- LuFe₆Sn₆ (P6/mmm): r²SCAN formation enthalpy -0.06 eV atom⁻¹
- CaGaAlSe₄ (P4/nbm): r2SCAN+rVV10 shallow-donor binding energy in the hydrogenic effective-mass approximation 47.1 meV, effective Bohr radius of a hydrogenic donor 14.0 angstrom, ε_static (point-charge screening) 11.0
- ZrNi₂ZnAl₄ (I4/mmm): r²SCAN Wulff shape elongation 1, flatness of the Wulff construction 1.002, relative area of the most exposed facet family in the Wulff construction 44 %, average surface energy γ_avg of the Wulff particle 1.77 J m⁻², formation energy E_f of 5 nm NPs -0.368 eV atom⁻¹, sphericity Ψ of the equilibrium particle shape 0.94
- Ti₈MnCu₃ (P4/mmm): r²SCAN K_0 119 GPa
- Ca₈Nb₇SbO₂₄(O₂)₄ (P1): r²SCAN ρ 3.93 g cm⁻³, formation energy ΔE_cp relative to the most competing phases 76 meV per atom, cohesive energy E_c 6.00 eV atom⁻¹
- HgAlSbTe (R3m): r2SCAN+rVV10 K_0 50 GPa
- ZrBe₈Sn₇As₁₂P₄(230) surface (P1): r²SCAN (remark: may be polar) surface energy per unit area 0.90 J m⁻²
- ZrNb₂(103) surface (I4/mmm): r²SCAN vacuum work function 4.45 eV
- Ba₇CaNb₄V₄O₂₄ (Cm): r2SCAN+U formation enthalpy -3.15 eV atom⁻¹
- CdSiN₂ (Pna2₁): HSE06 computed lowest direct bandgap 3.39 eV
- CoIr2 (Immm), dilute Ga solute: r²SCAN Ga solution enthalpy -0.66 eV, Ga dissolution enthalpy under solute-saturated conditions 0.20 eV, change in supercell volume due to one Ga atom -0.1 Å^3
- Zr₈C₄N₃ (C2/m): r²SCAN cell volume per atom 13.5 Å³ per atom
- Ta₃Ni (P4₂/n): r²SCAN net magnetic moment μ 0.00 μB/atom
- Pr2Rh3Ge (R-3m), (01-15) surface: r²SCAN vacuum work function 3.19 eV
- Na₆PdSn₂(112̄6) surface (R3̄m): r²SCAN surface energy per unit area 0.40 J m⁻²
- Sc2ZnN (Cmcm), compare: mixture: RPBE against the same mixture relaxed again RPBE energy relative to the mixture of competing phases 34 meV per atom
- GdIrGe(101) surface (Pnma): r²SCAN energy of hydrogen adsorption with the regularized-restored SCAN (r²SCAN) functional -0.85 eV, ΔE_CO* (r2SCAN) -2.486 eV, atomic hydrogen adsorption energy minus CO adsorption energy from the r²SCAN meta-GGA 1.64 eV
- Sc₂Ti₂O₇ (C2/m), neutral O-site vacancy (V_O), O-rich conditions: HSE06 energy of formation 5.85 eV
- tangeite (CaCuVO₄(OH)): r2SCAN, with faces that a learned potential relaxed and DFT didn't 5 nm particle formation energy from slabs optimized with a machine learning potential rather than DFT -2.126 eV atom⁻¹
- Cu₂₄Ta₈OSe₃₁ (R3m): r2SCANh formation enthalpy -0.67 eV atom⁻¹
- CuAu-type NiPt: r²SCAN formation enthalpy -0.13 eV atom⁻¹ [measured: Pt0.5Ni0.5 (alloy, Fm-3m): formation enthalpy = -9.264 kJ/mol (298 K, solid solution, from solid Pt and Ni)]
- Lu₂SiO₅(100) surface (C2/c): HSE06, as a correction to r2SCAN electron affinity (EA) from the HSE06 hybrid functional 1.15 eV, HSE06 ionisation potential (IP) 7.23 eV
- InAlSb₂ (P4̄m2): HSE06 net magnetic moment μ 0.00 μB/atom
- NiGeTeO6 (P42nm): r2SCAN+U net magnetic moment μ 0.00 μB/atom